DFT results

We ran r2SCAN+D4 on a neutral Sb vacancy (next to 3 Ga and 1 In) in Al1 Ga1 In1 Sb3 [P3m1] (24-atom cell, from the pure elements) (remark: doubtful: it includes the strain energy of another functional's geometry) and found that its defect formation energy is 2.90 eV.
We ran PBE on a neutral Sb vacancy in Li3 Sb1 Te4 [P-43m] (32-atom cell, from the pure elements) and found that its defect formation energy is 0.90 eV.